Simulation summary

We ran r2SCAN on an In atom (bonded to 5 O; 3.06 Å from the defect) at interstitial H (charge -1; as a hydroxyl; nearest metals Ga at 2.5 Å, In at 2.6 Å, In at 2.9 Å, Ga at 3.0 Å and In at 3.1 Å) in amorphous In-Ga oxide (In:Ga = 3:1) (remark: such values missed their lab check, which had only other elements; a learned potential made the glass; metals trap two of the electrons, and in HSE06 such forms are almost never as stable as charge +1; the sign means little, as η is near 1) and found that its nuclear quadrupole interaction constant C_Q(¹¹⁵In) is 168 MHz and its electric field gradient asymmetry parameter is 0.94.
We ran PBE0-D3(BJ) on the gas-phase reaction MoF4 + NH3 → MoF3(NH2) + HF (remark: not checked against measurements) and found that its reaction enthalpy at 298 K is 33.3 kJ mol⁻¹ and its ΔS_rxn at 298 K and 1 bar is 13 J/(mol K).